Simulation summary

We ran PBEsol on AgCaYF6 (space group P3) and found that its volume is 12.4 Å^3/atom. We ran r2SCAN0 on In7P2AsSb4 (space group R3m) and found that its calculated Eg^dir is 0.563 eV.